Task: estimate the r²SCAN+rVV10 result for LiGdBr4 in I41/a.
Answer: saturation magnetization 0.50 T

Q: What does HSE06 give for MgFe2Br8 in C2/m, #12?
A: The calculated direct band gap is 2.85 eV.